According to DFT (r2SCAN), H-doped Al Σ5 (310)[001] symmetric tilt grain boundary (fcc) (one solute atom per 1.01 nm²) (remark: not checked against measurements) has a free-surface segregation energy from an interstitial site in bulk Al (negative if bound) (solute at its most stable site on either fracture surface) of -0.92 eV.